{"compound": "body-centered cubic rubidium", "system": "+2.4% biaxial strain parallel to (111)", "method": "vdW-DF-cx", "electronic density of states near the Fermi level (within about 0.2 eV) [states/eV per atom]": 0.754, "mean Fermi speed [10⁵ m/s]": 8.166, "directionally averaged bare plasma frequency [eV]": 4.335, "Drude ħω_p (ab-plane component) [eV]": 4.335, "free-carrier plasma energy in the c direction [eV]": 4.335, "product of resistivity and electron mean free path, averaged over directions [10⁻¹⁶ Ω m²]": 22.29, "expt.": "unstrained Rb (Im-3m): plasma energy = 3.65 eV (from optical plasma edge, core polarisation neglected)"}